DFT results

According to r2SCAN+rVV10, P₂O₃S₂ [Ccc2, No. 37] has a density of 2.07 g/cm³ and a cohesive energy of 4.46 eV/atom.
According to r²SCAN, Ca₃C₃Cl₂ [Cmcm, No. 63] has a density of 2.55 g/cm³, an energy above competing phases of -48 meV/atom and a cohesive energy of 5.21 eV/atom.